First-principles data

formula	space group	system	method	remark	formation energy [eV]
Sc-Hf-Ir compound ScHf$_3$Ir$_{12}$	P4/mmm, #123	neutral Ir-site vacancy (site 3 of 5), 32-atom cell, from the pure elements	PBEsol	-	2.93
PtPd3In4	R-3m	neutral Pd-on-In antisite (next to 7 Pd and 1 Pt), 32-atom cell, from the pure elements	PBEsol	doubtful	0.22